Calculated properties

compound	space group	case	method	remark	result
α-quartz SiO2	P3221	vacancy of Si next to interstitial H, charge -3, C1 symmetry, local vibrational mode: the 2nd highest of 3, a bend or wag of H across its bond to O	r2SCAN meta-GGA	may depend on the cell's size and k-points; may lie within the host's longitudinal optical band	KE(defect H)/KE(mode) 0.81; fraction of the mode's kinetic energy on one O atom 1.05 Å from the defect H atom 0.04; tilt of the defect H atom's oscillation direction away from the c-axis 21 deg
diamond cubic Si	Fd-3m	interstitial B, charge -1, C1 but nearly Cs symmetry, local vibrational mode: the 2nd highest of 3, mainly a stretch of Si-B	r2SCAN meta-GGA	-	KE(defect B)/KE(mode) 0.66; squared amplitude of the normalized mass-weighted eigenvector on a Si atom 2.06 Å from the defect B 0.14; squared amplitude of the normalized mass-weighted eigenvector on a Si atom 2.11 Å from the defect B 0.07; squared amplitude of the normalized mass-weighted eigenvector on a Si atom 1.94 Å from the defect B 0.06; angle between ⟨111⟩ and the displacement of the defect B atom 19 deg